Computed values

TlAgNpCl6 in P-31c, #163 was studied in r²SCAN+U, where its field gradient Vzz (Tl) equals -3.65 ×10²¹ V/m², its field gradient's asymmetry (Tl) equals 0.00, its field gradient Vzz (Ag) equals 0.84 ×10²¹ V/m², its field gradient's asymmetry (Ag) equals 0.00, its field gradient Vzz (Cl) equals -5.30 ×10²¹ V/m² and its field gradient's asymmetry (Cl) equals 0.59.
LaCo2B2 in I4/mmm was studied in r²SCAN, where its field gradient Vzz (La) equals -24.3 ×10²¹ V/m², its field gradient's asymmetry (La) equals 0.00, its quadrupole coupling size (La) equals 121 MHz, its highest NQR line (La) equals 25.9 MHz, its field gradient Vzz (Co) equals 1.78 ×10²¹ V/m² and its field gradient's asymmetry (Co) equals 0.00.
Within r²SCAN, cubic double perovskite Ba2ZnUO6 is found to have a field gradient Vzz (Ba) of 0.00 ×10²¹ V/m², a field gradient Vzz (Zn) of 0.00 ×10²¹ V/m², a field gradient Vzz (U) of 0.00 ×10²¹ V/m², a field gradient Vzz (O) of 2.40 ×10²¹ V/m², a field gradient's asymmetry (O) of 0.00 and a quadrupole coupling size (O) of 1.48 MHz.
Within r²SCAN+rVV10, C8H16Cl2CuHg2N8 in P-1, #2 is found to have a field gradient Vzz (Cu) of -3.67 ×10²¹ V/m², a field gradient's asymmetry (Cu) of 0.41, a quadrupole coupling size (Cu) of 19.5 MHz, a highest NQR line (Cu) of 10.0 MHz, a field gradient Vzz (Cl) of -5.45 ×10²¹ V/m² and a field gradient's asymmetry (Cl) of 0.50.